First-principles data

Ba₂K₂Te₃ (P4/nmm)
functional: r²SCAN+rVV10
bulk modulus K: 24 GPa

ZnSnP2 (R-3m)
functional: r²SCAN+rVV10
density: 4.46 g/cm3
energy relative to the most stable decomposition products: 143 meV per atom
cohesion energy: 3.18 eV/atom
experimental value: ZnSnP2 (chalcopyrite, I-42d): density = 4.52 g/cm³ (298 K, X-ray)